{"formula": "tetragonal CuGaGe2P4", "sg": "P-42m", "case": "temperature: 300", "xc": "Boltzmann equation in PET-MAD, on a structure that the potential relaxed and DFT didn't", "MLIP-BTE ⟨κ_lat⟩ at 300 K [W/m-K]": 39.81, "lattice thermal conductivity along the most conductive direction at 300 K from the Boltzmann transport equation with a machine-learned potential [W/m-K]": 40.22, "κL along the lowest-κ direction at 300 K (MLIP, BTE) [W/m-K]": 39, "κL,max/κL,min at 300 K (MLIP, BTE)": 1.03, "κL,avg (300 K, isotopically pure, BTE, MLIP) [W/m-K]": 42.31, "average phonon linewidth as a percentage of frequency at 300 K from a BTE calculation with a machine learning potential (MLP) [%]": 0.8}
{"formula": "rhombohedral Sr2CoPaO6", "sg": "R-3", "case": "temperature: 300", "xc": "Boltzmann equation in PET-MAD, on a structure that the potential relaxed and DFT didn't", "MLIP-BTE ⟨κ_lat⟩ at 300 K [W/m-K]": 4.02, "lattice thermal conductivity along the most conductive direction at 300 K from the Boltzmann transport equation with a machine-learned potential [W/m-K]": 4.05, "κL along the lowest-κ direction at 300 K (MLIP, BTE) [W/m-K]": 3.96, "κL,max/κL,min at 300 K (MLIP, BTE)": 1.02, "κL,avg (300 K, isotopically pure, BTE, MLIP) [W/m-K]": 4.03, "average phonon linewidth as a percentage of frequency at 300 K from a BTE calculation with a machine learning potential (MLP) [%]": 2.5}
{"formula": "tetragonal CrTiO5", "sg": "P4/n", "case": "temperature: 300", "xc": "Boltzmann equation in PET-MAD, on a structure that the potential relaxed and DFT didn't", "MLIP-BTE ⟨κ_lat⟩ at 300 K [W/m-K]": 4.74, "lattice thermal conductivity along the most conductive direction at 300 K from the Boltzmann transport equation with a machine-learned potential [W/m-K]": 5.27, "κL along the lowest-κ direction at 300 K (MLIP, BTE) [W/m-K]": 3.70, "κL,max/κL,min at 300 K (MLIP, BTE)": 1.43, "κL,avg (300 K, isotopically pure, BTE, MLIP) [W/m-K]": 4.77, "average phonon linewidth as a percentage of frequency at 300 K from a BTE calculation with a machine learning potential (MLP) [%]": 2.6}
{"formula": "orthorhombic IrSbS", "sg": "Pca21", "case": "temperature: 300", "xc": "Boltzmann equation in PET-MAD, on a structure that the potential relaxed and DFT didn't", "MLIP-BTE ⟨κ_lat⟩ at 300 K [W/m-K]": 25.64, "lattice thermal conductivity along the most conductive direction at 300 K from the Boltzmann transport equation with a machine-learned potential [W/m-K]": 27.18, "κL along the lowest-κ direction at 300 K (MLIP, BTE) [W/m-K]": 22.67, "κL,max/κL,min at 300 K (MLIP, BTE)": 1.20, "κL,avg (300 K, isotopically pure, BTE, MLIP) [W/m-K]": 26.13, "average phonon linewidth as a percentage of frequency at 300 K from a BTE calculation with a machine learning potential (MLP) [%]": 0.2}
{"formula": "tetragonal Bi2MgO6", "sg": "P42/mnm", "case": "temperature: 300", "xc": "Boltzmann equation in PET-MAD, on a structure that the potential relaxed and DFT didn't", "MLIP-BTE ⟨κ_lat⟩ at 300 K [W/m-K]": 12.49, "lattice thermal conductivity along the most conductive direction at 300 K from the Boltzmann transport equation with a machine-learned potential [W/m-K]": 13.44, "κL along the lowest-κ direction at 300 K (MLIP, BTE) [W/m-K]": 10.58, "κL,max/κL,min at 300 K (MLIP, BTE)": 1.27, "κL,avg (300 K, isotopically pure, BTE, MLIP) [W/m-K]": 12.53, "average phonon linewidth as a percentage of frequency at 300 K from a BTE calculation with a machine learning potential (MLP) [%]": 1.3}
{"formula": "tetragonal CaPdF4", "sg": "I4/mcm", "case": "temperature: 300", "xc": "Boltzmann equation in PET-MAD, on a structure that the potential relaxed and DFT didn't", "MLIP-BTE ⟨κ_lat⟩ at 300 K [W/m-K]": 5.55, "lattice thermal conductivity along the most conductive direction at 300 K from the Boltzmann transport equation with a machine-learned potential [W/m-K]": 6.19, "κL along the lowest-κ direction at 300 K (MLIP, BTE) [W/m-K]": 5.23, "κL,max/κL,min at 300 K (MLIP, BTE)": 1.18, "κL,avg (300 K, isotopically pure, BTE, MLIP) [W/m-K]": 5.58, "average phonon linewidth as a percentage of frequency at 300 K from a BTE calculation with a machine learning potential (MLP) [%]": 2.5}
{"formula": "hexagonal LaCuO2", "sg": "P63/mmc", "case": "temperature: 300", "xc": "Boltzmann equation in PET-MAD (on a structure that the potential relaxed and DFT didn't)", "MLIP-BTE ⟨κ_lat⟩ at 300 K [W/m-K]": 13.10, "lattice thermal conductivity along the most conductive direction at 300 K from the Boltzmann transport equation with a machine-learned potential [W/m-K]": 15.70, "κL along the lowest-κ direction at 300 K (MLIP, BTE) [W/m-K]": 11.9, "κL,max/κL,min at 300 K (MLIP, BTE)": 1.32, "κL,avg (300 K, isotopically pure, BTE, MLIP) [W/m-K]": 13.20, "average phonon linewidth as a percentage of frequency at 300 K from a BTE calculation with a machine learning potential (MLP) [%]": 2.4}
{"formula": "monoclinic AcBO3", "sg": "P21/m", "case": "temperature: 300", "xc": "Boltzmann equation in PET-MAD, on a structure that the potential relaxed and DFT didn't", "MLIP-BTE ⟨κ_lat⟩ at 300 K [W/m-K]": 2.49, "lattice thermal conductivity along the most conductive direction at 300 K from the Boltzmann transport equation with a machine-learned potential [W/m-K]": 3.28, "κL along the lowest-κ direction at 300 K (MLIP, BTE) [W/m-K]": 1.81, "κL,max/κL,min at 300 K (MLIP, BTE)": 1.81, "κL,avg (300 K, isotopically pure, BTE, MLIP) [W/m-K]": 2.49, "average phonon linewidth as a percentage of frequency at 300 K from a BTE calculation with a machine learning potential (MLP) [%]": 4.4}
{"formula": "BaReN3", "sg": "R3m", "case": "temperature: 300, grain: 50", "xc": "Boltzmann equation in PET-MAD, on a structure that the potential relaxed and DFT didn't", "MLIP-BTE ⟨κ_lat⟩ at 300 K [W/m-K]": 18.49, "lattice thermal conductivity along the most conductive direction at 300 K from the Boltzmann transport equation with a machine-learned potential [W/m-K]": 19.24, "κL along the lowest-κ direction at 300 K (MLIP, BTE) [W/m-K]": 16.98, "κL,max/κL,min at 300 K (MLIP, BTE)": 1.13, "κL,avg (300 K, isotopically pure, BTE, MLIP) [W/m-K]": 18.62, "average phonon linewidth as a percentage of frequency at 300 K from a BTE calculation with a machine learning potential (MLP) [%]": 0.8}
{"formula": "rhombohedral Ba2YBiO6", "sg": "R-3", "case": "temperature: 300", "xc": "Boltzmann equation in PET-MAD, on a structure that the potential relaxed and DFT didn't", "MLIP-BTE ⟨κ_lat⟩ at 300 K [W/m-K]": 2.12, "lattice thermal conductivity along the most conductive direction at 300 K from the Boltzmann transport equation with a machine-learned potential [W/m-K]": 2.45, "κL along the lowest-κ direction at 300 K (MLIP, BTE) [W/m-K]": 1.95, "κL,max/κL,min at 300 K (MLIP, BTE)": 1.25, "κL,avg (300 K, isotopically pure, BTE, MLIP) [W/m-K]": 2.12, "average phonon linewidth as a percentage of frequency at 300 K from a BTE calculation with a machine learning potential (MLP) [%]": 3.3}
{"formula": "half-Heusler LuNiBi", "sg": "F-43m", "case": "temperature: 300", "xc": "Boltzmann equation in PET-MAD (on a structure that the potential relaxed and DFT didn't)", "MLIP-BTE ⟨κ_lat⟩ at 300 K [W/m-K]": 10.70, "lattice thermal conductivity along the most conductive direction at 300 K from the Boltzmann transport equation with a machine-learned potential [W/m-K]": 10.70, "κL along the lowest-κ direction at 300 K (MLIP, BTE) [W/m-K]": 10.7, "κL,max/κL,min at 300 K (MLIP, BTE)": 1.00, "κL,avg (300 K, isotopically pure, BTE, MLIP) [W/m-K]": 10.70, "average phonon linewidth as a percentage of frequency at 300 K from a BTE calculation with a machine learning potential (MLP) [%]": 1.1}
{"formula": "hexagonal LaYF6", "sg": "P-6", "case": "temperature: 300", "xc": "Boltzmann equation in PET-MAD, on a structure that the potential relaxed and DFT didn't", "MLIP-BTE ⟨κ_lat⟩ at 300 K [W/m-K]": 4.38, "lattice thermal conductivity along the most conductive direction at 300 K from the Boltzmann transport equation with a machine-learned potential [W/m-K]": 5.85, "κL along the lowest-κ direction at 300 K (MLIP, BTE) [W/m-K]": 3.64, "κL,max/κL,min at 300 K (MLIP, BTE)": 1.61, "κL,avg (300 K, isotopically pure, BTE, MLIP) [W/m-K]": 4.38, "average phonon linewidth as a percentage of frequency at 300 K from a BTE calculation with a machine learning potential (MLP) [%]": 3.1}